O vacancy with added H near the interface of orthorhombic Hf0.5Zr0.5O2(100) on amorphous SiO2, 0.7 Å into the orthorhombic Hf0.5Zr0.5O2 from interface 1 / HISS (remark: one site in one model; a metastable level in HSE06; the passivant doesn't stay bonded at the defect; includes a wider rearrangement of the stack; its depth differs with its charge; the same calculation in HSE06 missed its lab check) / transition level above valence band of orthorhombic Hf0.5Zr0.5O2 (+3/+2): 5.71 eV